Computed values

- Si-for-C substitution in the near-interface region of the SiO2/4H-SiC(11-20) stack, 4H-SiC region, 3.7 Å from interface no. 2, 4 Si in the site's first coordination shell: HSE (remark: one site in one model; shallow levels aren't counted; includes a wider rearrangement of the stack; its depth differs with its charge) favored charge state with the Fermi energy at the 4H-SiC VBM 4 e, q(EF = EC), 4H-SiC 0.00 e